Computed values

With BLYP, we obtain for the (010) surface of SnGeO4 (space group Cmmm) (13.1 Å film) an ionization potential of 7.17 eV.
With r2SCAN+rVV10, we obtain for the (010) surface of Mg2HgZnO4 (space group Amm2) (12.0 Å film) an ionization potential of 5.68 eV.
Calculations on the (110) surface of chalcopyrite CdSnAs2 (space group I-42d) (6.5 Å film) with DFT (PBEsol) yield an ionization potential of 4.97 eV.
With PBE+D3(BJ), we obtain for a 2D form of Sc₂F₃Br₃ (space group R3, #146) (1 layer) (remark: doubtful) an ionization potential of 6.22 eV.
With PBE+D3, we obtain for In₃Ga₂P₃As₂(112̄0) (space group R3m, #160) (4.1 Å film) an ionization potential of 5.42 eV.
Calculations on a 2D form of GeBi₂Te₄ with DFT (PBE) yield an ionization potential of 5.20 eV.
With PBE+D3(BJ), we obtain for a 2D form of Sb₂SeTe₂ (space group Pm, #6) (1 layer) (remark: doubtful) an ionization potential of 5.09 eV.
With DFT (PBEsol), we obtain for the (11-20) surface of CdZnTe2 (space group P3m1) (8.8 Å film) an ionization potential of 5.39 eV.